Calculated properties

## 4H-silicon carbide, vacancy-nitrogen pair (V_C–N_C), on the hexagonal site of C and the quasi-cubic site of C, net spin 0 μB at charge +1 and 1 μB at charge 0, in a metastable form at charge 0
DFT-r2SCAN results
remark: such values missed their lab check
PL band width W(0 K) for hole capture by the 0 state: 0.37 eV

## the second transition state in the aqueous cleavage of the Cd-Se bond of Cd(OH)(H2O)2-SeH (a cluster model of CdSe) by HBr, 3 further explicit waters, etchant at 1 mol/L, its parts already together, a path on which the metal first binds the new group; at this point: Cd-Se breaks
B3LYP-D4/C-PCM results
Cd–Se distance to the leaving group: 3.642 Å
imaginary frequency magnitude: 49 1/cm

## one Se atom on freestanding graphene with a 21.8° 5-7 tilt boundary
transition-state theory on HSE06-D3(BJ) on r2SCAN+rVV10 geometries results
remark: not checked against measurements; bonds of the sheet break open; the atom probably desorbs more easily than it passes; rough, by a factor of ten or more; no tunnelling
log_10[k(25 °C)/s⁻¹] for crossing the sheet-penetration barrier from the site where it lands: -110.9
log_10[k(400 °C)/s⁻¹] for crossing the sheet-penetration barrier from the site where it lands: -42.5

## freestanding anatase-phase (I41/amd) TiO₂ nanosheet with (101) faces and 6 cation layers, 2×1 cell, bare, doped with 1 Mg for Ti and 1 O vacancy per 39 Å² cell, dopants in the outermost cation layer
LDA on r2SCAN+rVV10 geometries results
remark: the same calculation in r2SCAN+rVV10 missed its lab check
E_seg relative to the middle of the film (negative means favorable): -0.889 eV per Mg

## H-decorated V_Ga near the Si₃N₄/polar-face Al₀.₂₅Ga₀.₇₅N interface, 3.2 Å into the Al0.25Ga0.75N from interface 1, the metal face, (0001), of Al0.25Ga0.75N against Si3N4
DFT-HSE06 results
remark: one site in one model; a broken-symmetry spin state; this method missed its lab check
isotropic N-14 hyperfine coupling constant of the atom with the largest spin density, charge state +1: -28.5 MHz

## HCl adsorbed on Co/Si-terminated CoSi(100) precovered with 15.4 H per nm², 1.17 nm² cell
rev-vdW-DF2 results
remark: this method missed its lab check on clean surfaces
Ead (negative = bound): -0.30 eV

## SiO₂(101) surface (α-cristobalite) bearing 4.9 OH/nm² as single silanols, reaction O-VOCl2* + NH3 → O-VOCl(NH2)* + HCl (co-reactant's ligand exchange; following O-H* + VOCl3 → O-VOCl2* + HCl; the grafted V is bonded to one O of the surface), 1.63 nm² cell
transition-state theory on rev-vdW-DF2//r2SCAN+rVV10 results
remark: r2SCAN+rVV10 missed its lab check on barriers; the products lie above the transition state
log10[k(300 °C)/s⁻¹], starting from the adsorbed state: 5.5
log10[k(400 °C)/s⁻¹], starting from the adsorbed state: 6.6

## amorphous In-Ga-Zn oxide (In:Ga:Zn = 1:1:2), In atom (with a share of the trapped electrons; neighbours O at 2.11, 2.14, 2.29 and 2.30 Å; nearest metal Ga at 2.67 Å; 1.62 Å from the defect) at an O vacancy (charge 0; the missing O was bonded to 1 In, 1 Ga and 2 Zn; nearest metals Ga at 1.6 Å, In at 1.6 Å, Zn at 2.7 Å, Zn at 2.9 Å and Ga at 3.1 Å)
DFT-r2SCAN results
remark: such values missed their lab check, which had only other elements; a learned potential made the glass
quadrupole coupling constant C_Q of ¹¹⁵In: 183 MHz
ηQ: 0.50

## HF/HCl-driven Si-O bond-breaking step of Si(OH)₂-O within the strained SiO₂ model ring Si(OH)₂O(SiH₂O), in water, 3 further explicit waters, etchant at 1 mol/L, its parts already together, associative path
PBE0-D3(BJ)/SMD//B3LYP-D4 results
remark: this method missed its lab check; the change with temperature is unreliable
log10(k_Eyring/s⁻¹) per bond at 80 °C with 1 mol/L pre-associated etchant: 7.0

## non-crystalline In–Ga–Zn oxide with [In]:[Ga]:[Zn] = 1:2:1, O atom (of a hydroxyl; neighbours Ga at 1.87 Å (which has 4 O), Zn at 2.10 Å (5 O); H at 0.985 Å; 0.98 Å from the defect) at interstitial H (charge +1; as a hydroxyl; nearest metals Ga at 2.4 Å, Ga at 2.8 Å, Ga at 2.8 Å, Zn at 2.8 Å and Ga at 2.9 Å)
LAK ΔSCF on r2SCAN geometries results
remark: a learned potential made the glass; includes a lasting rearrangement of the glass; without the cell's charged background, about 0.2 eV higher per unit of positive charge
O 1s core-level shift (CLS) from the mean O binding energy in the pristine film: 1.29 eV

## Au(111) clean surface, reaction TiCl4 → TiCl3* + Cl* (dissociative adsorption), 1.16 nm² cell
rev-vdW-DF2//r2SCAN+rVV10 results
remark: not checked against measurements
binding energy before reaction (negative if bound): -0.47 eV
reaction energy relative to the separated reactants: 0.10 eV

## monoclinic HfO2 (P21/c), Y on Hf's site next to interstitial F, in its lowest form at each charge
DD-r2SCAN results
remark: not checked against measurements
lowest of the three principal elastic dipole components, charge -2, Fermi level pinned to the VBM (positive = lattice dilation): 10.0 eV
elastic dipole P_mid (intermediate eigenvalue, positive for outward expansion of the crystal), charge -2, EF = VBM: 14.0 eV
maximum principal elastic dipole, charge -2, EF − E_VBM = 0 (positive for expansion): 19.5 eV